Computed values

Within r²SCAN, tetragonal Al3 Co4 Fe1 in P4/mmm is found to have a mass density of 6.79 g/cm³, an energy relative to competing phases of 21 meV atom⁻¹, a cohesive energy (E_coh) of 4.74 eV/atom and a total density of states (TDOS) at E_F of 0.23 per eV per atom.
rhombohedral Ba2 Cs2 O3 in R-3m was studied in r²SCAN, where its E_form equals -2.0 eV/atom.
Within r²SCAN, the (212) surface plane of orthorhombic Al1 Co1 Ge1 in Pnma is found to have a workfunction of 4.6 eV.
AlGeO3 in P-31m was studied in HSE06, where its HSE06 bulk modulus equals 148 GPa, its shear modulus calculated with the HSE06 hybrid functional equals 78 GPa and its Young's modulus calculated with HSE06 equals 200 GPa.
Within r2SCAN+U+rVV10, trigonal Mg2 O3 V1 in P-3m1 is found to have a bulk elastic modulus of 176 GPa.
The (001) surface plane of orthorhombic As3 Ba1 Co5 in Cmcm was studied in r²SCAN, where its workfunction equals 2.3 eV.
hexagonal Ag1 C3 Ti4 in P6_3/mmc was studied in r²SCAN, where its bulk elastic modulus equals 168 GPa.
hexagonal Ag1 Ba1 P1 in P6_3/mmc was studied in r2SCAN+rVV10, where its bulk elastic modulus equals 59 GPa.